Simulation summary

Formula	Case	Method	Remark	Quadrupole coupling C_Q of ¹⁷O [MHz]
amorphous InGaZnO_x (In/Ga/Zn molar ratio 1/4/1)	O atom (bonded to 1 In, 2 Ga and 1 Zn; to 1 In and 2 Ga without the defect; 2.52 Å from the defect) at an O vacancy holding two H (charge 0; as two H on metals; the missing O was bonded to 3 Ga and 1 Zn; nearest metals Ga at 1.7 Å, Ga at 2.0 Å, Ga at 2.4 Å, Zn at 2.7 Å and Ga at 3.5 Å)	LAK on r2SCAN geometries	such values missed their lab check; a learned potential made the glass	4.33